DFT results

Calculations on a neutral Se-on-Te antisite in Ta4CuTe4Se4 [F-43m] (52-atom cell) with TM yield a near-Fermi-level density of states (DOS, window half-width ≈ 0.4 eV) of 0.686 states/eV per atom.